DFT results

crystal	symmetry	case	theory	remark	net moment [μB/atom]
V2Cu2Al3Ge5	Cmcm	-	PBE	-	0.00
CrTiCN	R3m	+1% biaxial strain in the (0001) plane	PBEsol	not the ground state	0.43
Mn3Ru3In2C2	P4mm	-	PBEsol	-	0.71
CrSb2F12	P-1	-	rev-vdW-DF2	-	0.27